Relaxed structures from a DFT study of a Ga vacancy near the interface of HfO2 on GaN(0001)

They can include metastable forms and reference structures, such as a clean host or a free molecule. Learned potentials proposed many of the starting structures, and made any amorphous part.

A periodic cell (Ga149H8Hf72N150O146, charge +2, net moment 1 μB), relaxed in HSE06:
525
Lattice="11.037 11.47 0 -11.92 11.47 0 0.3635 -0.1144 23.3649" pbc="T T T"
N -2.54 2.608 0.087
N 2.567 3.983 0.132
N -0.522 4.724 0.141
N -6.601 6.399 0.12
N 4.885 6.386 0.133
N 1.791 7.017 0.103
N -1.251 7.88 0.082
N -10.491 10.261 0.117
N 0.942 10.273 0.092
N -5.217 11.907 0.089
N 6.277 11.914 0.082
N -2.981 14.096 0.116
N -6.162 14.883 0.124
N 5.325 14.863 0.088
N 2.112 15.468 0.114
N 1.382 18.508 0.135
N -1.681 19.345 0.11
N 0.564 1.596 0.194
N -4.498 8.648 0.199
N 6.976 8.622 0.216
N -7.325 9.357 0.217
N 0.11 13.081 0.21
N -0.962 16.206 0.167
N -3.486 5.646 0.269
N -2.178 10.943 0.322
N 9.317 10.928 0.335
N -3.947 17.137 0.331
N -8.259 12.461 0.379
N 3.206 12.499 0.357
N 4.102 9.38 0.55
Ga 0.524 8.434 0.686
Ga -2.679 9.087 0.711
Ga 2.693 10.689 0.726
Ga 3.918 16.059 0.717
Ga 0.108 19.908 0.702
Ga -3.103 20.546 0.722
Ga -0.754 2.917 0.821
Ga -3.941 3.802 0.777
Ga 4.358 4.586 0.766
Ga 1.236 5.258 0.791
Ga -1.66 6.117 0.817
Ga 3.487 7.521 0.847
Ga -5.654 10.087 0.844
Ga 5.899 10.122 0.778
Ga -8.687 10.609 0.771
Ga -3.455 12.336 0.794
Ga 8.048 12.332 0.79
Ga -1.203 14.401 0.844
Ga -4.387 15.276 0.809
Ga 0.803 16.751 0.796
Ga -2.106 17.585 0.842
Ga -4.86 6.873 0.94
Ga -6.539 13.12 0.881
Ga 4.939 13.12 0.862
Ga -9.682 13.679 0.91
Ga 1.777 13.711 0.906
Ga 3.1 19.091 0.888
Ga 6.583 6.862 1.018
Ga -11.818 11.393 0.989
Ga -0.379 11.409 0.982
N 1.337 5.319 2.741
N 0.486 8.414 2.674
N -2.618 9.15 2.712
Ga 4.056 9.421 2.709
N 3.992 16.056 2.721
N 0.067 19.873 2.709
N -3.042 20.608 2.728
N -0.813 3.006 2.786
N -3.914 3.823 2.753
N 4.432 4.649 2.805
N -1.715 6.111 2.77
N -4.825 6.869 2.844
N 3.52 7.607 2.811
N -5.666 9.998 2.798
N 5.87 9.997 2.791
N -8.756 10.682 2.764
N 2.678 10.721 2.77
N 8.019 12.24 2.76
N -3.471 12.253 2.758
N -6.554 13.049 2.818
N 4.928 13.017 2.804
N -9.658 13.744 2.843
N 1.813 13.748 2.846
N -1.258 14.488 2.811
N -4.363 15.306 2.784
N 0.901 16.803 2.764
N -2.165 17.583 2.8
N 3.128 19.103 2.817
N 6.604 6.874 2.937
N -0.4 11.43 2.882
N -0.822 22.892 2.887
Ga -2.583 2.55 3.403
Ga 2.671 4.082 3.413
Ga -0.407 4.811 3.406
Ga -3.469 5.602 3.421
Ga 1.736 7.112 3.446
Ga -1.276 7.906 3.373
Ga -4.364 8.681 3.406
Ga 7.14 8.676 3.414
Ga -7.43 9.431 3.403
Ga -10.498 10.149 3.425
Ga 0.945 10.14 3.395
Ga -2.198 10.921 3.401
Ga 9.309 10.921 3.406
Ga -5.228 11.766 3.43
Ga 6.264 11.762 3.414
Ga -8.319 12.465 3.412
Ga 3.158 12.476 3.392
Ga -3.036 14.02 3.421
Ga -6.146 14.845 3.423
Ga 5.347 14.822 3.388
Ga 2.245 15.553 3.398
Ga -0.846 16.285 3.418
Ga 4.439 17.818 3.424
Ga 1.352 18.587 3.398
Ga -1.69 19.371 3.381
Ga 0.496 1.76 3.461
Ga 4.803 6.427 3.549
Ga 0.046 13.228 3.461
Ga -3.919 17.07 3.452
N 1.658 7.071 5.311
N -1.315 7.907 5.341
N 5.356 14.771 5.348
N 0.491 1.763 5.402
N 2.693 4.074 5.372
N -0.43 4.788 5.363
N -3.482 5.596 5.373
N 7.172 8.64 5.376
N -4.372 8.663 5.363
N -7.439 9.412 5.362
N 0.91 10.158 5.354
N -2.189 10.937 5.359
N 9.324 10.929 5.368
N -5.238 11.738 5.373
N 6.239 11.691 5.371
N -8.323 12.473 5.364
N 3.166 12.46 5.354
N 0.05 13.233 5.407
N -3.035 14.013 5.386
N 8.438 13.993 5.369
N -6.146 14.857 5.382
N 2.266 15.546 5.362
N -0.829 16.291 5.383
N -3.918 17.078 5.405
N 4.466 17.826 5.372
N 1.378 18.584 5.364
N -1.684 19.35 5.356
N 0.513 21.633 5.381
N 4.806 6.555 5.662
Ga 2.268 2.277 5.982
Ga -0.829 3.04 6.029
Ga 1.347 5.356 5.962
Ga -1.704 6.111 5.984
Ga -4.804 6.881 6.001
Ga 0.484 8.337 5.974
Ga -2.614 9.153 6.016
Ga -5.683 9.938 5.999
Ga -8.753 10.685 5.997
Ga 11.107 11.444 5.997
Ga -0.451 11.45 5.99
Ga -3.481 12.222 6.017
Ga 8.05 12.23 6.018
Ga -6.564 13.015 5.975
Ga 4.933 12.994 5.987
Ga 1.81 13.786 5.984
Ga -1.272 14.52 6.038
Ga -4.357 15.285 6.019
Ga 7.129 15.286 5.992
Ga 4.038 16.051 5.992
Ga 0.935 16.814 6.012
Ga -2.127 17.576 6.023
Ga 3.146 19.105 5.998
Ga 0.075 19.855 6.021
Ga -2.953 20.622 6.035
Ga 4.408 4.607 6.062
Ga 6.736 6.89 6.082
Ga 6.098 9.965 6.112
Ga 2.457 10.882 6.073
N 4.176 7.676 6.302
N 3.804 7.552 7.682
N 2.285 2.26 7.927
N 1.393 5.306 7.943
N 0.515 8.378 7.94
N -5.668 9.909 7.949
N 2.744 10.649 7.911
N -8.753 10.675 7.944
N -0.371 11.444 7.938
N 11.103 11.451 7.949
N -6.528 12.957 7.913
N 4.956 12.961 7.914
N 1.854 13.723 7.923
N 7.149 15.268 7.944
N 4.056 16.037 7.934
N -0.803 3.042 8.002
N 4.504 4.536 7.978
N -1.693 6.1 7.954
N -4.796 6.873 7.963
N 6.747 6.866 8.012
N -2.576 9.153 7.975
N 8.915 9.155 7.986
N 5.848 9.914 7.965
N -3.446 12.19 7.968
N 8.034 12.192 7.966
N -1.238 14.511 8.009
N -4.32 15.264 7.965
N 0.955 16.796 7.977
N -2.114 17.568 7.983
N 3.147 19.094 7.96
N 0.061 19.851 7.977
Ga 1.853 7.09 8.449
Ga 4.085 9.373 8.522
Ga -8.294 12.466 8.54
Ga 5.377 14.755 8.542
Ga 0.539 1.749 8.593
Ga 2.726 4.029 8.552
Ga -0.377 4.847 8.62
Ga -3.465 5.599 8.575
Ga 5 6.281 8.61
Ga -1.269 7.871 8.621
Ga -4.345 8.658 8.632
Ga -7.426 9.407 8.595
Ga 0.928 10.156 8.561
Ga -2.123 10.92 8.637
Ga 9.373 10.932 8.647
Ga -5.223 11.678 8.587
Ga 6.27 11.717 8.615
Ga 3.203 12.481 8.555
Ga 0.098 13.213 8.595
Ga -3.015 13.963 8.592
Ga 8.461 13.983 8.585
Ga -6.092 14.714 8.555
Ga 2.3 15.516 8.551
Ga -0.802 16.307 8.646
Ga -3.864 17.039 8.615
Ga 4.474 17.826 8.595
Ga 1.393 18.587 8.61
Ga 0.513 21.653 8.565
Ga 7.182 8.64 8.684
Ga -1.695 19.346 8.656
N 2.775 4.029 10.48
N -3.486 5.586 10.525
N 4.907 6.345 10.546
N 1.86 7.118 10.456
N -7.439 9.411 10.55
N 4.045 9.389 10.467
N 0.958 10.193 10.476
N -5.209 11.663 10.531
N 6.27 11.666 10.537
N -8.268 12.478 10.463
N 3.219 12.464 10.461
N -6.087 14.712 10.473
N 5.384 14.717 10.465
N 2.333 15.495 10.483
N 0.505 21.666 10.497
N 0.573 1.764 10.564
N -0.357 4.86 10.63
N -1.262 7.873 10.577
N -4.347 8.669 10.585
N 7.138 8.668 10.608
N -2.084 10.928 10.595
N 9.39 10.932 10.603
N 0.138 13.223 10.559
N -3.014 13.942 10.559
N 8.461 13.953 10.55
N -3.917 17.043 10.553
N 4.448 17.818 10.559
N 1.368 18.579 10.589
N -1.717 19.347 10.608
N -0.799 16.316 10.652
Ga 2.375 2.263 11.129
Ga -0.791 3.033 11.068
Ga 4.535 4.51 11.116
Ga 1.488 5.295 11.086
Ga -4.799 6.888 11.143
Ga 0.51 8.424 11.063
Ga -8.759 10.716 11.083
Ga 2.727 10.697 11.066
Ga 1.937 13.726 11.129
Ga -1.233 14.487 11.072
Ga -4.356 15.24 11.068
Ga 7.12 15.257 11.051
Ga 4.093 15.994 11.123
Ga 1.041 16.742 11.138
Ga 0.045 19.917 11.119
Ga 6.696 6.878 11.165
Ga 3.586 7.639 11.164
Ga -0.327 11.439 11.245
Ga -3.467 12.125 11.168
Ga 8.019 12.14 11.169
Ga -6.514 12.948 11.169
Ga 4.97 12.959 11.181
Ga 3.135 19.121 11.19
Ga -1.759 6.121 11.283
Ga -2.575 9.147 11.328
Ga -5.694 9.93 11.265
Ga 5.78 9.926 11.252
Ga 11.153 11.452 11.251
Ga -2.192 17.584 11.308
Ga 8.907 9.159 11.358
O 2.527 11.008 12.845
O -0.881 2.793 12.915
O 2.056 5.295 12.91
O 0.672 8.608 12.937
H -2.588 9.232 12.882
H 8.878 9.256 12.91
O -8.98 11.043 12.86
O -1.315 14.247 12.916
O -4.403 15.14 12.932
O 7.077 15.153 12.918
O -7.125 15.686 12.938
O 4.354 15.679 12.947
O 2.495 2.41 13.021
O -5.069 6.878 12.983
O 6.41 6.875 12.992
O 3.407 7.852 13.035
O -6.548 12.736 12.969
O 4.948 12.722 12.977
O 2.064 13.85 13.015
O 1.619 16.737 12.95
O 0.202 20.099 12.989
O 0.334 0.092 13.12
O -2.192 6.243 13.057
O -5.831 9.912 13.124
O 5.628 9.901 13.098
O -0.09 11.546 13.108
O -3.607 12.067 13.087
O 7.876 12.08 13.078
O -2.64 17.722 13.072
O 2.954 19.33 13.073
Hf 1.536 7.046 13.893
Hf -3.098 13.926 13.898
Hf 8.374 13.941 13.897
Hf 1.098 18.518 13.894
Hf 0.693 1.94 13.986
Hf 0.261 13.399 13.985
Hf -5.048 5.087 14.088
Hf -5.492 16.549 14.101
Hf -6.333 8.031 14.177
Hf 5.135 8.025 14.174
Hf -8.002 12.301 14.17
Hf 3.479 12.281 14.172
Hf 3.326 4.341 14.315
Hf -10.253 10.212 14.323
Hf 1.229 10.196 14.313
Hf 2.902 15.812 14.344
O 4.698 6.019 14.609
Hf -4.603 11.079 14.615
Hf 6.866 11.1 14.598
O 4.259 17.496 14.611
O -0.03 5.991 14.688
O -0.477 17.464 14.696
Hf -2.042 6.188 14.995
O -4.661 9.002 14.974
O 6.793 9.025 14.973
O -2.926 15.559 15.043
Hf -2.491 17.657 15.008
O -2.492 4.097 15.052
O -10.044 12.287 15.148
O 1.447 12.269 15.135
O 1.477 3.425 15.2
O 3.079 10.442 15.156
O -8.402 10.46 15.16
O 1.038 14.885 15.197
O -1.024 1.844 15.364
O 2.425 5.918 15.418
O -1.456 13.299 15.353
O -7.952 14.01 15.446
O 3.534 13.992 15.45
O 1.972 17.391 15.431
O 1.431 8.301 15.455
O -6.355 11.856 15.547
O -4.175 13.171 15.499
O 7.276 13.167 15.472
O 0.994 19.762 15.473
O -4.039 6.285 15.553
O 5.118 11.832 15.558
O -4.489 17.751 15.555
O -0.148 10.175 15.781
O -5.893 15.553 15.796
O 5.575 15.555 15.781
O -0.607 21.646 15.778
O -2.94 10.731 15.866
O 8.521 10.751 15.868
O -7.196 8.379 16.098
O 4.28 8.356 16.1
O -1.777 7.946 16.213
O -2.238 19.422 16.212
Hf 0.706 4.966 16.334
Hf 0.255 16.428 16.332
Hf 7.831 8.883 16.646
Hf -3.634 8.859 16.652
Hf -1.207 11.648 16.669
Hf 10.273 11.659 16.677
Hf -5.897 13.683 16.705
Hf 5.577 13.682 16.698
Hf -7.293 10.384 16.847
Hf -2.088 3.155 16.9
O -1.48 5.283 16.851
Hf 4.171 10.356 16.861
Hf -2.545 14.609 16.888
O -1.955 16.739 16.859
Hf 2.999 7.098 17.029
Hf -9.388 13.689 17.038
Hf 2.093 13.68 17.04
Hf 2.547 18.599 17.007
Hf 0.012 8.591 17.146
O -5.252 10.155 17.131
Hf -0.446 20.066 17.133
O 6.212 10.137 17.166
O 4.665 5.862 17.346
O 4.212 17.335 17.315
O 2.442 4.365 17.366
Hf -4.798 5.453 17.405
O 1.992 15.813 17.352
Hf -5.226 16.918 17.424
O 0.842 1.228 17.543
O 0.782 6.62 17.493
O 0.402 12.694 17.537
O 0.261 18.074 17.52
O -0.096 3.638 17.638
O -4.371 14.902 17.578
O 7.11 14.913 17.56
O -0.555 15.103 17.63
O -8.381 11.982 17.703
O 3.113 11.98 17.706
O -4.561 7.49 17.88
O 6.953 7.489 17.881
O 2.119 8.901 17.854
O 1.616 20.364 17.855
O -2.112 12.913 18.025
O 9.369 12.921 18.032
O -7.497 14.28 18.102
O 3.981 14.285 18.104
O -0.841 10.194 18.173
O -1.275 21.665 18.179
O -5.816 12.376 18.356
O 5.693 12.395 18.362
O -3.285 9.563 18.658
O 8.213 9.578 18.665
Hf 3.843 4.697 18.812
O -3.072 5.783 18.82
O -7.072 9.841 18.84
Hf 3.388 16.196 18.792
O -3.517 17.226 18.836
Hf -1.109 5.611 18.867
O 4.421 9.879 18.88
Hf -1.545 17.067 18.864
O 3.114 6.728 19.137
O -1.023 7.634 19.107
O 2.623 18.184 19.074
O -1.591 19.096 19.145
Hf 0.055 2.269 19.2
Hf -5.108 10.547 19.152
Hf 6.388 10.563 19.173
Hf -0.395 13.734 19.188
O 5.426 16.302 19.235
O 2.138 2.744 19.336
O 1.678 14.216 19.328
O -6.044 16.276 19.253
Hf -7.605 12.575 19.619
Hf 3.909 12.6 19.61
O -1.413 3.712 19.652
Hf -3.588 7.577 19.707
Hf -8.643 8.927 19.712
Hf 2.867 8.939 19.734
O -1.852 15.181 19.661
Hf -3.944 19.06 19.67
Hf -1.837 10.461 19.93
Hf 9.66 10.477 19.948
O -0.069 0.564 20.309
O -9.132 10.728 20.348
O -0.541 12.033 20.295
O -5.056 8.896 20.42
O 6.458 8.879 20.415
O 2.313 10.712 20.362
O -3.566 11.608 20.42
O 7.931 11.636 20.43
O -6.212 11.497 20.737
O -6.384 13.94 20.718
O 5.107 13.968 20.696
O 1.354 5.114 20.768
O 1.351 7.902 20.828
O 5.29 11.525 20.752
O 0.901 16.588 20.775
O 0.888 19.354 20.827
O 3.457 16.176 20.947
O 3.906 4.694 20.963
O -2.445 8.726 20.973
O -2.887 20.23 21.024
O -1.419 5.896 21.065
O -7.501 7.94 21.133
Hf 5.71 15.878 21.144
O -1.867 17.356 21.095
O -4.609 6.455 21.178
O 3.999 8.006 21.25
O -0.333 9.866 21.234
Hf -5.76 15.82 21.158
O -5.013 17.902 21.172
O -0.749 21.331 21.238
O 0.197 2.847 21.297
Hf -0.641 7.829 21.279
O -8.974 12.948 21.339
O 2.506 12.947 21.326
O -0.244 14.305 21.301
O -3.993 14.839 21.296
O 7.484 14.882 21.277
Hf -1.098 19.295 21.308
Hf 2.141 3.341 21.447
Hf 2.637 6.441 21.381
Hf 1.697 14.816 21.421
Hf 2.185 17.912 21.421
Hf -4.83 12.762 21.487
Hf 6.668 12.822 21.478
Hf -10.478 11.416 21.615
Hf 0.966 11.432 21.593
Hf -1.482 3.925 21.679
Hf -1.922 15.383 21.687
Hf 5.857 7.928 22.02
Hf -5.716 8.028 22.062
H -3.226 5.762 22.643
H -1.714 10.835 22.678
H 9.787 10.815 22.691
H -7.949 12.455 22.727
H 3.498 12.515 22.706
H -3.688 17.251 22.705
